Computed values

According to DFT-HSE06, CsC2O2 [C2/m] (+2.4% uniaxial strain along [010]) has a theoretical band gap of 4.2 eV.
At the DFT-r2SCAN level, Sn4HgPbS2Te4 [Cm] shows an electron effective mass of 0.32 electron masses.
According to PBEsol+DMFT, W3Cr [Cmmm] has a largest lasting moment of a d shell in the paramagnet of 0.241 μB, a largest instantaneous moment of a d shell of 1.963 μB and a mass enhancement of the quasiparticles of 1.141.
According to r2SCAN+SOC, YPdLi4 [F-43m] has a density of states within about 0.2 eV of the Fermi level of 0.826 states/eV per atom.